Simulation summary

N vacancy decorated with 2 F atoms in the interfacial region of Si₃N₄ on the polar faces of Al₀.₂₅Ga₀.₇₅N, in the Al₀.₂₅Ga₀.₇₅N layer, 1.4 Å from its metal-polar (0001) boundary with Si₃N₄ (interface 1); HISS (remark: one site in one model; the same calculation in HSE06 missed its lab check); +1/-1 trap level above the Al₀.₂₅Ga₀.₇₅N valence band edge 3.63 eV
Ga vacancy near the SiO₂ interface on both polar faces of Al₀.₂₅Ga₀.₇₅N, 5.8 Å into the Al₀.₂₅Ga₀.₇₅N from interface 1, the metal face, (0001), of Al₀.₂₅Ga₀.₇₅N against SiO₂, site bonded to 4 N; DFT-r2SCAN (remark: one site in one model; a metastable level in HSE06; a broken-symmetry spin state; the same calculation in HSE06 missed its lab check); +1/0 trap level above the Al₀.₂₅Ga₀.₇₅N valence band edge 0.25 eV